Calculated properties

The band of the Si-O stretch of OH bonded to Si (mixed with the bend of OH bonded to Si; the lower in wavenumber of 2 such; one mode per cell) at the reacting site after the step O-HfCl3* + H2O → O-HfCl2(OH)* + HCl (earlier: HfCl4 binds at O-H and loses Cl as HCl) on low-cristobalite SiO2(101) (single-silanol coverage: 4.9 nm⁻²) (1.6 nm² cell) was studied in GGA-PBEsol (remark: not checked against measurements; the product may have lower forms), where its surface-normal component of the infrared intensity per cell equals 34 km/mol.
Within GGA-PBEsol, the band of the Ge-H stretch of GeH2 bonded to Ge and Si (2 modes per cell) at the reacting site after the step Ge2H6(g) → Ge2H5* + H* (at two bonded surface atoms (bare Si and bare Si)) on otherwise H-covered Si(110) (1.3 nm² cell) (remark: not checked against measurements; the product may have lower forms) is found to have a surface-normal component of the infrared intensity per cell of 2.3 km/mol.
The band of the antisymmetric N-H stretch of NH2 bonded to Al and Hf (one mode per cell) at the reacting site before the step N-H* + N-Hf(NH2)3* → (N)2Hf(NH2)2* + NH3 (earlier: HfCl4 binds at N-H and loses Cl as HCl, then NH3 replaces the grafted group's Cl with NH2, releasing HCl (three times)) on AlN(10-10), with one NH2 on each top Al and one H on each top N (0.9 nm² cell) was studied in GGA-PBEsol (remark: not checked against measurements; another conformer than in r2SCAN+rVV10), where its surface-normal component of the infrared intensity per cell equals 0.4 km/mol.
The band of the O-H stretch of hydrogen-bonded OH bonded to two Hf and Mo (one mode per cell) at the reacting site after the step N-H* + MoO2Cl2 → N-MoO2Cl* + HCl on aminated monoclinic HfO2(001), with 3.8 bridging NH2 and 3.8 bridging OH per nm² (1.1 nm² cell) was studied in GGA-PBEsol (remark: not checked against measurements; the product may have lower forms; rough, from few k-points), where its in-plane IR intensity per cell (x + y) equals 360 km/mol.
The band of the bend of CH bonded to two C and three W (mixed with the C-C stretch of CH bonded to two C and two W; bend of CH bonded to two C and W; the 2nd highest in wavenumber of 3 such; one mode per cell) at the reacting site after the step RuCp2 → Ru(C5H5)* + C5H5* on W(110) with no preadsorbed species (1.1 nm² cell) was studied in GGA-PBEsol (remark: not checked against measurements; the product may have lower forms), where its surface-normal component of the infrared intensity per cell equals 0.5 km/mol.
Within r²SCAN+rVV10, the band of the O-H stretch of OH bonded to Al and Hf (the higher in wavenumber of 2 such; one mode per cell) at the reacting site after the step O-H* + HfCl4 → O-HfCl3* + HCl on surface-hydroxylated α-Al2O3(1-102) with both non-bridging (4.1 nm⁻²) and bridging (4.1 nm⁻²) OH (1.2 nm² cell) (remark: not checked against measurements; the product may have lower forms) is found to have a surface-normal component of the infrared intensity per cell of 7.1 km/mol.
Within GGA-PBEsol, the band of the Zr-O stretch of O bonded to Mo and Zr (mixed with the Mo-O stretch of O bonded to Mo and three Zr; Mo-Cl stretch of Cl bonded to Mo; one mode per cell) at the reacting site after the step MoO2Cl2 → MoO2Cl* + Cl* on clean (-111) surface of ZrO2 in the monoclinic phase (1.3 nm² cell) (remark: not checked against measurements; the product may have lower forms) is found to have a surface-normal component of the infrared intensity per cell of 26 km/mol.
The band of the bend of OH bonded to Ga and In (the lower in wavenumber of 2 such; one mode per cell) at the reacting site before the step O-H* + O-SiMe2(NMe2)* → (O)2SiMe2* + HNMe2 (earlier: SiMe2(NMe2)2 binds at O-H and loses NMe2 as HNMe2) on amorphous InGaZnO4 surface model (OH coverage = 6.9 nm⁻²) (1.2 nm² cell) was studied in rev-vdW-DF2 (remark: not checked against measurements; one small patch, and a learned potential made the glass), where its surface-normal component of the infrared intensity per cell equals 7.7 km/mol.